compound  case  theory  remark  Bader charge of the reacting Al atom at the transition state [e]  Bader charge of the reacting S atom at the transition state [e]
amorphous Al₂O₃ film surface with an areal OH density of 7.2/nm²  reaction C8H17S* + H2 → OctSH + H* at a full inhibitor layer of 1-octanethiol (bound by OctSH + OH* → C8H17S* + H2O; 4.5 per nm²), surface cell area 1.11 nm²  r2SCAN+rVV10  one patch of a glass that a learned potential made; the slab has a lower form  2.56  -0.48